LDA gives Li2BeSiSe4 [I-4] (remark: doubtful) an electron effective mass of 1.43 electron masses. GGA-PBEsol predicts that ScAgS2 [P3m1] has an electron effective mass of 0.82 electron masses. GGA-PBEsol predicts that CsRbK2Cl4 [P2/m] has an electron effective mass of 0.42 electron masses. r²SCAN predicts that LaYTl2Te4 [P2/m] has an electron effective mass of 0.65 electron masses. rSCAN predicts that ordered Sr0.8Ba0.2Te [I4/mmm] has an electron effective mass of 0.38 electron masses. HISS predicts that Cd2Hg2SSe3 [Pm] has an electron effective mass of 0.09 electron masses. TASK gives ordered Cd0.8Zn0.2Te [R3m] an electron effective mass of 0.14 electron masses. r²SCAN predicts that Rb2BeO2 [Ibam] has an electron effective mass of 0.47 electron masses. mBEEF predicts that HgSc2Se4 [P-42m] has an electron effective mass of 0.26 electron masses. GGA-PBEsol gives SrGaTaO5 [C2/c] an electron effective mass of 0.66 electron masses. GGA-PBEsol gives Pb4SeS2Te [C2/m] (remark: doubtful) an electron effective mass of 0.12 electron masses. PBEsol+SOC predicts that AgTaCl6 [R-3] has an electron effective mass of 1.21 electron masses. LDA predicts that Ge4SF6 [R3] has an electron effective mass of 0.81 electron masses. LDA gives MgAg2SiS4 [I-4] an electron effective mass of 0.22 electron masses. GGA-PBEsol predicts that Ba3LaY3O9 [R3] has an electron effective mass of 0.45 electron masses. v2-sregTM predicts that Mg2AlGa3O8 [R-3m] has an electron effective mass of 0.31 electron masses. GGA-PBEsol gives CuInGa4Te8 [P-42m] (remark: doubtful: the gap is so narrow that the bands may be inverted) an electron effective mass of 0.07 electron masses. SCAN predicts that FrNa2AsS4 [I-42m] has an electron effective mass of 0.88 electron masses. r²SCAN gives Li2MgZnAs2 [P-4m2] (remark: doubtful) an electron effective mass of 0.18 electron masses. GGA-PBEsol gives SrPbAlTaO6 [F-43m] an electron effective mass of 0.42 electron masses. HISS gives PbSnSTe [C2/m] (remark: doubtful) an electron effective mass of 0.13 electron masses. GGA-PBEsol predicts that Au2InAlS2Se2 [C2] has an electron effective mass of 0.26 electron masses. r²SCAN predicts that AlB4P3As2 [R3m] has an electron effective mass of 0.32 electron masses. GGA-PBEsol predicts that AgInGeO4 [I-4] has an electron effective mass of 0.25 electron masses. vdW-DF2 gives CsGeSbI6 [P312] (remark: doubtful: it relaxed to a cell whose proportions differ from the given one's by over 8%) an electron effective mass of 0.85 electron masses. r²SCAN+D3(BJ) predicts that MgV2I6 [C2/m] has an electron effective mass of 1.43 electron masses. HSE gives Al3P2As [Cm] (remark: doubtful) an electron effective mass of 0.31 electron masses. GGA-PBEsol gives ordered Mg0.5Hg0.5S [C2/m] an electron effective mass of 0.43 electron masses. WC predicts that CsKS [F-43m] has an electron effective mass of 0.36 electron masses. GGA-PBEsol gives BaAl2TiO6 [R-3] an electron effective mass of 2.27 electron masses. EV93 predicts that Sc6AlN7 [R-3] has an electron effective mass of 0.27 electron masses. r²SCAN gives Ca2InPN4 [Pmn21] an electron effective mass of 0.28 electron masses.